DFT results

## BaSrLaWO6 (P-1, No. 2)
r2SCAN+U results
hole mass 6° off the c-axis: 3.4 m0
effective mass of holes at an angle of 4° to [1−10]: 6.5 m0
effective mass of holes at an angle of 7° to [110]: 10 m0

## KZn2AcF8 (I-4, No. 82)
DFT-r2SCAN results
hole effective mass in the ab plane: 37 m0
hole mass parallel to the c-axis: 30 m0

## AcAg2BSe4 (I222, No. 23)
DFT-r2SCAN results
effective mass of holes in the b direction: 0.27 m0
hole eff. mass (a direction): 0.39 m0
hole mass parallel to the c-axis: 0.60 m0

## C5A3 (Ca5Al6O14)
DFT-r2SCAN results
effective mass of holes in the b direction: 9.4 m0
hole mass parallel to the c-axis: 16 m0
hole eff. mass (a direction): 46 m0